crystal & symmetry & functional & result & experimental value \\
\hline
Sr2IO6 & P4/mnc & HSE06 & computed direct band gap 0.70 eV & - \\
C10H15Cl2N3Zn & P-1 & r2SCAN+rVV10 & computed direct band gap 2.58 eV & - \\
Rb2Zr6O13 & C2/m & HSE06 & computed direct band gap 6.07 eV; computed E_g (with SOC) 6.05 eV & - \\
ZrTeS & R3m & HSE06 & computed direct band gap 0.84 eV; computed E_g (with SOC) 0.00 eV & - \\
PaVCl6 & C2/m & HSE06 & computed direct band gap 3.22 eV & - \\
Rb2KPuF6 & C2/m & r2SCAN & computed direct band gap 1.34 eV; computed E_g (with SOC) 1.16 eV & - \\
Ba(NH3)2(BH4)2 & Pnc2 & HSE06 & computed direct band gap 6.96 eV; computed E_g (with SOC) 6.95 eV & - \\
C9H7BrCuN3O2 & P-1 & HSE06 & computed direct band gap 2.28 eV; computed E_g (with SOC) 2.27 eV & - \\
orthorhombic EuCoO3 & - & HSE06 & computed direct band gap 2.85 eV & - \\
SiSe2 (silicon(IV) selenide) & Cmc21 & HSE06 & computed direct band gap 2.02 eV; computed E_g (with SOC) 1.84 eV & SiSe2 (phase not stated): band gap = 2.4 eV \\
Ca6N3Br2Cl & P-3m1 & HSE06 & computed direct band gap 3.54 eV; computed E_g (with SOC) 3.54 eV & - \\
MgMn4O8 & C2/m & HSE06 & computed direct band gap 2.80 eV & - \\
BaPuF6 & Fm-3m & HSE06 & computed direct band gap 4.10 eV & - \\
Ga4SnSb2Se & I-42m & r2SCAN+rVV10 & computed direct band gap 0.35 eV; computed E_g (with SOC) 0.23 eV & - \\
GdCd4O(BO3)3 & Cm & HSE06 & computed direct band gap 3.78 eV & - \\
NiPS3 (nickel hexathiohypodiphosphate) & C2/m & GW (G0W0@r2SCAN) & computed direct band gap 2.37 eV; computed E_g (with SOC) 2.33 eV; quasi-particle pole strength at the valence band top 0.73; QP weight at the CBM 0.66 & band gap = 1.6 eV (monoclinic, approximate), optical gap = 1.6 eV (monoclinic) \\
Sr2Mn(BO3)2 & C2/m & r2SCAN+U & computed direct band gap 3.91 eV & - \\
Bi2CdRhO6 & R3 & HSE06 & computed direct band gap 0.21 eV & - \\
LiSrBi & Pnma & r2SCAN+rVV10 & computed direct band gap 0.92 eV; computed E_g (with SOC) 0.42 eV & - \\
K3Cu3Nb2Se8 & C2/c & HSE06 & computed direct band gap 2.54 eV; computed E_g (with SOC) 2.42 eV & - \\
Na2Tl2OsO6 & C2/m & HSE06 & computed direct band gap 0.45 eV; computed E_g (with SOC) 0.22 eV; computed direct band gap with SOC 0.35 eV & - \\
TlPuO4 & P21/c & HSE06 & computed direct band gap 3.01 eV & - \\
C20H22AuF6N2O6Sb & P-1 & HSE06 & computed direct band gap 3.87 eV; computed E_g (with SOC) 3.83 eV; computed direct band gap with SOC 3.83 eV & - \\
KTl3In2Br6 & C2/m & r2SCAN+rVV10 & computed direct band gap 2.18 eV; computed E_g (with SOC) 2.03 eV & - \\
Li4UF8 & Pnma & HSE06 & computed direct band gap 3.55 eV & - \\
KH2At & P21/m & r2SCAN+rVV10 & computed direct band gap 4.16 eV; computed E_g (with SOC) 3.39 eV; computed direct band gap with SOC 3.40 eV & - \\
Sr2AgN & R3m & HSE06 & computed direct band gap 0.98 eV; computed E_g (with SOC) 0.22 eV & - \\
CdAt & P-3m1 & HSE06 & computed direct band gap 1.49 eV; computed E_g (with SOC) 0.91 eV; computed direct band gap with SOC 0.91 eV & - \\
C13H6F5NO2 & P-1 & HSE06 & computed direct band gap 3.58 eV; computed E_g (with SOC) 3.56 eV & - \\
Cs2NaInP2 & Ibam & HSE06 & computed direct band gap 2.11 eV; computed E_g (with SOC) 1.99 eV & - \\
NaHgAuSe2 & Pccm & HSE06 & computed direct band gap 2.29 eV; computed E_g (with SOC) 1.97 eV; computed direct band gap with SOC 2.26 eV & - \\
CaNi2O3(O2) & Pmmn & HSE06 & computed direct band gap 1.86 eV & - \\